HfF₄(100) facet, ligand transfer F* + Zn(CH3)2 → CH3* + ZnF(CH3), which hands CH3 to a top Hf atom (originally bonded to 6 F), periodic surface cell, 1.52 nm² in area | ωB97M-V//r2SCAN+rVV10 (remark: not checked against measurements) | pre-reaction adsorption energy, negative for a bound state: -0.84 eV | reaction energy ΔE = E(separated products) − E(separated reactants): 1.15 eV | final-state energy before desorption, relative to the separated reactants: -0.83 eV | energy of the desorbed gaseous product relative to its adsorbed state: 1.97 eV
H interstitial near the HfO₂–Si(001) interface, 0.8 Å into the amorphous HfO2 from interface 2, the lower (001) face of Si against HfO2, bonded to 1 O at charge +1, bonded to 2 Hf at charge -1 | r2SCAN (remark: one site in one model; its rebonding leaves an atom further out short of a bond; its depth differs with its charge; the same calculation in HSE06 missed its lab check) | disproportionation energy U_eff for 2 D^q → D^(q+1) + D^(q−1), q = 0: -2.12 eV
amorphous In-Ga-Zn-O (In:Ga:Zn = 4:1:1), In atom (bonded to 5 O and 1 H; to 6 O without the defect; 2.09 Å from the defect) at an O vacancy holding one H (charge +1; as H on metal; the missing O was bonded to 2 In, 1 Ga and 1 Zn; nearest metals Ga at 1.9 Å, In at 2.3 Å, Zn at 2.5 Å, In at 2.7 Å and In at 3.9 Å) | r2SCAN (remark: such values missed their lab check, which had only other elements; a learned potential made the glass; the sign means little, as η is near 1) | ¹¹⁵In quadrupolar coupling constant C_Q: -167 MHz | EFG asymmetry parameter η: 0.99
gaseous WHEt5, name: pentaethylhydridotungsten | ωB97M-V//ωB97X-D3(BJ) | contribution of carbon 2p atomic orbitals to the molecular orbital that loses an electron on vertical ionization: 57 % | contribution of hydrogen 1s atomic orbitals to the molecular orbital that loses an electron on vertical ionization: 19 % | contribution of tungsten 5d atomic orbitals to the molecular orbital that loses an electron on vertical ionization: 16 % | RMS radius of the vertically ionized orbital: 2.2 Å